Relaxed structures from a DFT study of H2 adsorbed on Al/Ir-terminated IrAl(110) precovered with 7.8 Cl per nm²

They can include metastable forms and reference structures, such as a clean host or a free molecule. Learned potentials proposed many of the starting structures, and made any amorphous part.

A slab (Al32Cl8H2Ir32), relaxed in rev-vdW-DF2 with the first 32 atoms held:
74
Lattice="10.4141 0 0 -3.4714 9.8185 0 0 0 25" pbc="T T F"
Ir 0.868 1.227 6
Al 3.471 1.227 6
Ir 6.075 1.227 6
Al 8.678 1.227 6
Al 0 3.682 6
Ir 2.603 3.682 6
Al 5.207 3.682 6
Ir 7.81 3.682 6
Ir -0.868 6.136 6
Al 1.736 6.136 6
Ir 4.339 6.136 6
Al 6.943 6.136 6
Al -1.736 8.591 6
Ir 0.868 8.591 6
Al 3.471 8.591 6
Ir 6.075 8.591 6
Al 0 0 8.126
Ir 2.603 0 8.126
Al 5.207 0 8.126
Ir 7.81 0 8.126
Ir -0.868 2.455 8.126
Al 1.736 2.455 8.126
Ir 4.339 2.455 8.126
Al 6.943 2.455 8.126
Al -1.736 4.909 8.126
Ir 0.868 4.909 8.126
Al 3.471 4.909 8.126
Ir 6.075 4.909 8.126
Ir -2.603 7.364 8.126
Al 0 7.364 8.126
Ir 2.603 7.364 8.126
Al 5.207 7.364 8.126
Ir 0.856 1.235 10.226
Al 3.471 1.227 10.237
Ir 6.086 1.219 10.226
Al 8.678 1.227 10.237
Al 0 3.682 10.237
Ir 2.615 3.674 10.226
Al 5.207 3.682 10.237
Ir 7.799 3.69 10.225
Ir -0.857 6.129 10.225
Al 1.735 6.137 10.237
Ir 4.328 6.144 10.225
Al 6.942 6.136 10.237
Al -1.735 8.591 10.237
Ir 0.856 8.599 10.226
Al 3.471 8.591 10.237
Ir 6.086 8.583 10.226
Ir 7.714 0.068 12.228
Ir -0.773 2.388 12.228
Ir 4.243 2.522 12.228
Ir 6.17 4.841 12.229
Ir 0.771 4.978 12.228
Ir 2.7 7.295 12.227
Ir 7.715 7.431 12.229
Ir -0.772 9.75 12.228
Al 5.207 0 12.637
Al 10.413 0 12.633
Al 1.735 2.456 12.634
Al 6.942 2.454 12.639
Al -1.736 4.91 12.636
Al 3.471 4.909 12.64
Al 0 7.364 12.645
Al 5.207 7.364 12.64
Cl 1.704 0.634 14.434
Cl 5.23 1.82 14.436
Cl 8.651 3.088 14.435
Cl 1.763 4.279 14.435
Cl 5.182 5.539 14.437
Cl -1.708 6.739 14.438
Cl 1.711 7.989 14.433
Cl 5.232 9.183 14.435
H -0.083 9.502 16.886
H 0.371 9.217 17.413

A slab (Al32Cl8H2Ir32), relaxed in rev-vdW-DF2 with the first 32 atoms held:
74
Lattice="10.4141 0 0 -3.4714 9.8185 0 0 0 25" pbc="T T F"
Ir 0.868 1.227 6
Al 3.471 1.227 6
Ir 6.075 1.227 6
Al 8.678 1.227 6
Al 0 3.682 6
Ir 2.603 3.682 6
Al 5.207 3.682 6
Ir 7.81 3.682 6
Ir -0.868 6.136 6
Al 1.736 6.136 6
Ir 4.339 6.136 6
Al 6.943 6.136 6
Al -1.736 8.591 6
Ir 0.868 8.591 6
Al 3.471 8.591 6
Ir 6.075 8.591 6
Al 0 0 8.126
Ir 2.603 0 8.126
Al 5.207 0 8.126
Ir 7.81 0 8.126
Ir -0.868 2.455 8.126
Al 1.736 2.455 8.126
Ir 4.339 2.455 8.126
Al 6.943 2.455 8.126
Al -1.736 4.909 8.126
Ir 0.868 4.909 8.126
Al 3.471 4.909 8.126
Ir 6.075 4.909 8.126
Ir -2.603 7.364 8.126
Al 0 7.364 8.126
Ir 2.603 7.364 8.126
Al 5.207 7.364 8.126
Ir 0.856 1.235 10.226
Al 3.471 1.227 10.237
Ir 6.086 1.219 10.226
Al 8.678 1.227 10.237
Al 0 3.682 10.237
Ir 2.615 3.674 10.225
Al 5.207 3.682 10.237
Ir 7.799 3.69 10.226
Ir -0.856 6.128 10.225
Al 1.736 6.136 10.237
Ir 4.328 6.145 10.226
Al 6.943 6.136 10.237
Al -1.735 8.591 10.237
Ir 0.856 8.599 10.225
Al 3.471 8.591 10.237
Ir 6.086 8.583 10.226
Ir 7.714 0.068 12.228
Ir -0.772 2.387 12.228
Ir 4.242 2.523 12.227
Ir 6.171 4.841 12.228
Ir 0.772 4.977 12.228
Ir 2.699 7.296 12.228
Ir 7.715 7.431 12.228
Ir -0.771 9.75 12.228
Al 0.001 0 12.633
Al 5.207 0.001 12.639
Al 1.735 2.455 12.64
Al 6.942 2.454 12.642
Al -1.736 4.909 12.635
Al 3.471 4.909 12.64
Al 0 7.364 12.638
Al 5.207 7.363 12.633
Cl 1.712 0.635 14.435
Cl 5.228 1.825 14.433
Cl 8.648 3.08 14.436
Cl 1.76 4.278 14.437
Cl 5.179 5.539 14.435
Cl -1.709 6.731 14.435
Cl 1.71 7.996 14.435
Cl 5.237 9.184 14.434
H 6.851 0.145 16.89
H 6.401 0.403 17.433

A slab (Al32Cl8H2Ir32), relaxed in rev-vdW-DF2 with the first 32 atoms held:
74
Lattice="10.4141 0 0 -3.4714 9.8185 0 0 0 25" pbc="T T F"
Ir 0.868 1.227 6
Al 3.471 1.227 6
Ir 6.075 1.227 6
Al 8.678 1.227 6
Al 0 3.682 6
Ir 2.603 3.682 6
Al 5.207 3.682 6
Ir 7.81 3.682 6
Ir -0.868 6.136 6
Al 1.736 6.136 6
Ir 4.339 6.136 6
Al 6.943 6.136 6
Al -1.736 8.591 6
Ir 0.868 8.591 6
Al 3.471 8.591 6
Ir 6.075 8.591 6
Al 0 0 8.126
Ir 2.603 0 8.126
Al 5.207 0 8.126
Ir 7.81 0 8.126
Ir -0.868 2.455 8.126
Al 1.736 2.455 8.126
Ir 4.339 2.455 8.126
Al 6.943 2.455 8.126
Al -1.736 4.909 8.126
Ir 0.868 4.909 8.126
Al 3.471 4.909 8.126
Ir 6.075 4.909 8.126
Ir -2.603 7.364 8.126
Al 0 7.364 8.126
Ir 2.603 7.364 8.126
Al 5.207 7.364 8.126
Ir 0.856 1.236 10.225
Al 3.471 1.228 10.237
Ir 6.086 1.219 10.226
Al 8.678 1.228 10.237
Al 0 3.682 10.237
Ir 2.615 3.674 10.225
Al 5.207 3.682 10.237
Ir 7.799 3.69 10.225
Ir -0.857 6.128 10.226
Al 1.736 6.136 10.237
Ir 4.328 6.144 10.226
Al 6.943 6.136 10.237
Al -1.736 8.591 10.237
Ir 0.856 8.599 10.226
Al 3.472 8.591 10.237
Ir 6.086 8.583 10.225
Ir 7.715 0.068 12.228
Ir -0.772 2.387 12.229
Ir 4.243 2.523 12.228
Ir 6.172 4.84 12.227
Ir 0.772 4.977 12.228
Ir 2.7 7.295 12.227
Ir 7.714 7.432 12.228
Ir -0.773 9.751 12.227
Al -0.001 0 12.634
Al 5.207 0.001 12.631
Al 1.736 2.455 12.636
Al 6.943 2.454 12.641
Al -1.735 4.909 12.64
Al 3.472 4.91 12.642
Al -0.001 7.364 12.632
Al 5.207 7.363 12.642
Cl 1.708 0.635 14.434
Cl 5.236 1.827 14.435
Cl 8.654 3.085 14.437
Cl 1.766 4.285 14.437
Cl 5.186 5.537 14.433
Cl -1.713 6.728 14.435
Cl 1.703 8 14.432
Cl 5.228 9.18 14.436
H 3.336 6.943 16.871
H 3.735 6.64 17.432

A slab (Al32Cl8H2Ir32), relaxed in rev-vdW-DF2 with the first 32 atoms held:
74
Lattice="10.4141 0 0 -3.4714 9.8185 0 0 0 25" pbc="T T F"
Ir 0.868 1.227 6
Al 3.471 1.227 6
Ir 6.075 1.227 6
Al 8.678 1.227 6
Al 0 3.682 6
Ir 2.603 3.682 6
Al 5.207 3.682 6
Ir 7.81 3.682 6
Ir -0.868 6.136 6
Al 1.736 6.136 6
Ir 4.339 6.136 6
Al 6.943 6.136 6
Al -1.736 8.591 6
Ir 0.868 8.591 6
Al 3.471 8.591 6
Ir 6.075 8.591 6
Al 0 0 8.126
Ir 2.603 0 8.126
Al 5.207 0 8.126
Ir 7.81 0 8.126
Ir -0.868 2.455 8.126
Al 1.736 2.455 8.126
Ir 4.339 2.455 8.126
Al 6.943 2.455 8.126
Al -1.736 4.909 8.126
Ir 0.868 4.909 8.126
Al 3.471 4.909 8.126
Ir 6.075 4.909 8.126
Ir -2.603 7.364 8.126
Al 0 7.364 8.126
Ir 2.603 7.364 8.126
Al 5.207 7.364 8.126
Ir 0.856 1.236 10.225
Al 3.471 1.228 10.237
Ir 6.086 1.219 10.226
Al 8.678 1.228 10.237
Al 0 3.682 10.237
Ir 2.615 3.674 10.225
Al 5.207 3.682 10.237
Ir 7.8 3.69 10.225
Ir -0.856 6.128 10.226
Al 1.736 6.136 10.237
Ir 4.328 6.144 10.226
Al 6.943 6.137 10.237
Al -1.736 8.591 10.237
Ir 0.857 8.599 10.226
Al 3.472 8.591 10.237
Ir 6.086 8.583 10.225
Ir 7.715 0.068 12.228
Ir -0.772 2.387 12.229
Ir 4.243 2.523 12.228
Ir 6.172 4.84 12.227
Ir 0.772 4.977 12.228
Ir 2.701 7.296 12.228
Ir 7.714 7.432 12.228
Ir -0.772 9.751 12.228
Al 0 0 12.636
Al 5.207 0 12.635
Al 1.736 2.455 12.636
Al 6.943 2.454 12.639
Al -1.735 4.909 12.641
Al 3.472 4.909 12.64
Al -0.001 7.364 12.631
Al 5.207 7.363 12.641
Cl 1.709 0.634 14.434
Cl 5.235 1.826 14.435
Cl 8.655 3.086 14.437
Cl 1.765 4.282 14.436
Cl 5.186 5.539 14.433
Cl -1.712 6.729 14.435
Cl 1.707 8.001 14.433
Cl 5.23 9.184 14.436
H 3.552 7.184 16.907
H 3.916 6.828 17.46
